First-principles data

Compound, Space group, System, Functional, Ionization potential [eV]
γ-CuBr, F-43m, "(110) surface, 7.9 Å film", RPBE, 5.32
Al₃NP₂(112̄0), "P3m1, No. 156", 7.2 Å slab, PBE+D3(BJ), 5.69
β-InSe, -, "ultrathin sheet, layer count 2", LDA, 5.74
InGaP₂(112̄0), "P3m1, No. 156", 8.1 Å slab, PBE, 5.43